Simulation summary

[DFT-r2SCAN] ZrTa2Zn in P4mm: volume per atom = 18.3 Å³/atom
[DFT-PBEsol] hexagonal CrMg2ThC2N2 in P6_3/mmc, hexagonal: volume per atom = 12.2 Å³/atom
[DFT-r2SCAN] triclinic Ni5MgSc in P1, triclinic (remark: the magnetic order is undecided): net magnetization = 0.15 μ_B/atom
[DFT-r2SCAN] orthorhombic CrBe3N4 in Pmn2_1, orthorhombic: calculated VBM–CBM gap = 1.98 eV
[r²SCAN+rVV10] triclinic CaSbAs2 in P-1, triclinic, (0 0 1)-oriented surface: surface formation energy = 0.45 J/m²
[DFT-r2SCAN] monoclinic ScFe2CaN3 in Cm, monoclinic: largest atom-resolved magnetic moment = 2.78 μB, μ_0M = 0.00 T, energy by which FM order is favored over the best competing order = -253 meV per magnetic atom
[r²SCAN+rVV10] PbSiH3 in P-3m1: net magnetization = 0.00 μ_B/atom
[DFT-PBEsol] WC-type TaAs: calculated VBM–CBM gap = 0.00 eV